Computed values

compound  system  functional  remark  result
amorphous In-Ga-Zn oxide (In:Ga:Zn = 4:1:1)  In atom (bonded to 5 O; 3.24 Å from the defect) at interstitial H (charge +1; as a hydroxyl; nearest metals Ga at 2.3 Å, Ga at 2.6 Å, In at 2.7 Å, Zn at 3.2 Å and In at 3.2 Å)  HSE06 on r²SCAN geometries  such values missed their lab check, which had only other elements; a learned potential made the glass  indium-115 quadrupolar coupling C_Q 119 MHz
non-crystalline In–Ga–Zn oxide with [In]:[Ga]:[Zn] = 2:1:1  In atom (bonded to 6 O; 3.75 Å from the defect) at an O vacancy with one H 3.4 Å away (charge -1; as H on metal; the missing O was bonded to 3 In and 1 Zn; the metals nearest to the vacant site are Ga at 1.6 Å, In at 1.7 Å, In at 2.4 Å, Zn at 3.0 Å and In at 3.6 Å)  r2SCAN  such values missed their lab check, which had only other elements; a learned potential made the glass; metals trap two of the electrons, and in HSE06 such forms are almost never as stable as charge +1; the sign means little, as η is near 1  indium-115 quadrupolar coupling C_Q 141 MHz; electric field gradient asymmetry parameter 0.93
amorphous ternary oxide containing indium and zinc in a mole ratio of 1 to 2  In atom (bonded to 5 O; 3.53 Å from the defect) at an O vacancy (charge 0; the missing O was bonded to 2 In and 2 Zn; nearest metals In at 1.5 Å, Zn at 1.9 Å, Zn at 2.4 Å, In at 2.5 Å and Zn at 2.9 Å)  r2SCAN  such values missed their lab check, which had only other elements; a learned potential made the glass; includes a lasting rearrangement of the glass  indium-115 quadrupolar coupling C_Q 139 MHz; electric field gradient asymmetry parameter 0.78
amorphous In2O3  In atom (bonded to 6 O at 2.10 to 2.33 Å), defect-free, quenched sample 5  HSE06 on r²SCAN geometries  such values missed their lab check, which had only other elements; a learned potential made the glass  indium-115 quadrupolar coupling C_Q 207 MHz
InGaZnO$_{4}$ with an amorphous structure  In atom (with a share of the trapped electrons; neighbours O at 2.18, 2.48 and 2.50 Å; nearest metal Zn at 3.24 Å; 2.26 Å from the defect) at an O vacancy holding two H (charge 0; as one H on metal and a hydroxyl; the missing O was bonded to 3 In; nearest metals In at 2.0 Å, In at 2.2 Å, In at 2.3 Å, Zn at 3.0 Å and In at 3.2 Å)  HSE06 on r²SCAN geometries  such values missed their lab check, which had only other elements; a learned potential made the glass; includes a lasting rearrangement of the glass  indium-115 quadrupolar coupling C_Q -341 MHz; electric field gradient asymmetry parameter 0.20
non-crystalline In–Ga–Zn oxide with [In]:[Ga]:[Zn] = 1:3:2  In atom (bonded to 5 O; 3.31 Å from the defect) at an O vacancy holding one H (charge -1; as H on metal; the missing O was bonded to 2 Ga and 1 Zn; nearest metals Ga at 1.6 Å, Zn at 1.7 Å, Ga at 1.9 Å, Ga at 2.9 Å and Zn at 3.4 Å)  HSE06 on r²SCAN geometries  such values missed their lab check, which had only other elements; a learned potential made the glass; it may ionize in a larger cell; metals trap two of the electrons, and in HSE06 such forms are almost never as stable as charge +1  indium-115 quadrupolar coupling C_Q -323 MHz
non-crystalline In–Ga–Zn oxide with [In]:[Ga]:[Zn] = 3:2:1  In atom (bonded to 5 O; to 6 O without the defect; 2.24 Å from the defect) at an O vacancy (charge +2; the missing O was bonded to 4 In; nearest metals In at 2.2 Å, In at 2.4 Å, In at 2.5 Å, In at 2.5 Å and In at 3.0 Å)  HSE06 on r²SCAN geometries  such values missed their lab check, which had only other elements; a learned potential made the glass  indium-115 quadrupolar coupling C_Q 272 MHz
non-crystalline In–Ga–Zn oxide with [In]:[Ga]:[Zn] = 5:1:3  In atom (bonded to 5 O; to 4 O without the defect; 3.76 Å from the defect) at an O vacancy holding one H (charge -1; as H on metal; the missing O was bonded to 4 In; nearest metals In at 1.8 Å, In at 1.9 Å, In at 2.1 Å, In at 2.8 Å and Ga at 3.7 Å)  LAK on r²SCAN geometries  such values missed their lab check, which had only other elements; a learned potential made the glass; it may ionize in a larger cell; metals trap two of the electrons, and in HSE06 such forms are almost never as stable as charge +1  indium-115 quadrupolar coupling C_Q 200 MHz
amorphous ternary oxide containing indium and zinc in a mole ratio of 2 to 1  In atom (with a share of the trapped electrons; neighbours O at 2.15, 2.17, 2.35 and 2.47 Å; nearest metal Zn at 2.82 Å; 6.72 Å from the defect) at interstitial H (charge -1; as a hydroxyl; nearest metals Zn at 2.5 Å, In at 2.5 Å, Zn at 2.5 Å, In at 2.9 Å and Zn at 3.1 Å)  r2SCAN  such values missed their lab check, which had only other elements; a learned potential made the glass; it may ionize in a larger cell; metals trap two of the electrons, and in HSE06 such forms are almost never as stable as charge +1  indium-115 quadrupolar coupling C_Q -306 MHz; electric field gradient asymmetry parameter 0.59
amorphous ternary oxide containing indium and gallium in a mole ratio of 3 to 1  In atom (bonded to 6 O; 3.60 Å from the defect) at interstitial H (charge +1; as a hydroxyl; nearest metals In at 2.6 Å, In at 2.6 Å, In at 2.6 Å, In at 2.8 Å and In at 3.2 Å)  LAK on r²SCAN geometries  such values missed their lab check, which had only other elements; a learned potential made the glass; includes a lasting rearrangement of the glass  indium-115 quadrupolar coupling C_Q 237 MHz
non-crystalline In–Ga–Zn oxide with [In]:[Ga]:[Zn] = 2:1:3  In atom (bonded to 5 O; to 6 O without the defect; 2.53 Å from the defect) at an O vacancy holding one H (charge -1; as H on metal; the missing O was bonded to 3 In and 1 Zn; nearest metals In at 2.0 Å, Zn at 2.4 Å, In at 2.4 Å, In at 2.5 Å and Zn at 2.9 Å)  HSE06 on r²SCAN geometries  such values missed their lab check, which had only other elements; a learned potential made the glass; metals trap two of the electrons, and in HSE06 such forms are almost never as stable as charge +1; includes a lasting rearrangement of the glass  indium-115 quadrupolar coupling C_Q 180 MHz
non-crystalline In–Ga–Zn oxide with [In]:[Ga]:[Zn] = 3:1:1  In atom (bonded to 5 O; 3.65 Å from the defect) at interstitial H (charge -1; as a hydroxyl; nearest metals In at 2.7 Å, In at 2.7 Å, In at 2.7 Å, In at 2.8 Å and Ga at 3.1 Å)  HSE06 on r²SCAN geometries  such values missed their lab check, which had only other elements; a learned potential made the glass; metals trap two of the electrons, and in HSE06 such forms are almost never as stable as charge +1; includes a lasting rearrangement of the glass  indium-115 quadrupolar coupling C_Q 122 MHz
amorphous In-Ga-Zn oxide (In:Ga:Zn = 2:3:1)  In atom (bonded to 4 O; 3.90 Å from the defect) at interstitial H (charge +1; as a hydroxyl; nearest metals Ga at 2.4 Å, Ga at 2.5 Å, Ga at 2.9 Å, Ga at 2.9 Å and In at 3.4 Å)  r2SCAN  such values missed their lab check, which had only other elements; a learned potential made the glass  indium-115 quadrupolar coupling C_Q -353 MHz; electric field gradient asymmetry parameter 0.41
amorphous ternary oxide containing indium and gallium in a mole ratio of 2 to 1  In atom (with a share of the trapped electrons; neighbours O at 2.09, 2.14, 2.22 and 2.40 Å; nearest metal In at 2.76 Å; 2.55 Å from the defect) at interstitial H (charge -1; as a hydroxyl; nearest metals Ga at 2.5 Å, In at 2.5 Å, In at 2.9 Å, In at 2.9 Å and Ga at 2.9 Å)  LAK on r²SCAN geometries  such values missed their lab check, which had only other elements; a learned potential made the glass; metals trap two of the electrons, and in HSE06 such forms are almost never as stable as charge +1; includes a lasting rearrangement of the glass  indium-115 quadrupolar coupling C_Q 349 MHz; electric field gradient asymmetry parameter 0.66
amorphous ternary oxide containing indium and zinc in a mole ratio of 5 to 1  In atom (bonded to 5 O; 2.42 Å from the defect) at an O vacancy (charge +2; the missing O was bonded to 3 In and 1 Zn; nearest metals Zn at 1.3 Å, In at 2.3 Å, In at 2.4 Å, In at 2.9 Å and Zn at 3.2 Å)  r2SCAN  such values missed their lab check, which had only other elements; a learned potential made the glass; includes a lasting rearrangement of the glass  indium-115 quadrupolar coupling C_Q -327 MHz; electric field gradient asymmetry parameter 0.73
amorphous ternary oxide containing indium and gallium in a mole ratio of 1 to 1  In atom (bonded to 6 O; 3.88 Å from the defect) at interstitial H (charge -1; as H on metal; nearest metals Ga at 1.5 Å, In at 2.0 Å, In at 2.8 Å, Ga at 3.1 Å and In at 3.5 Å)  r2SCAN  such values missed their lab check, which had only other elements; a learned potential made the glass; usually not the lowest form at this charge  indium-115 quadrupolar coupling C_Q 308 MHz; electric field gradient asymmetry parameter 0.33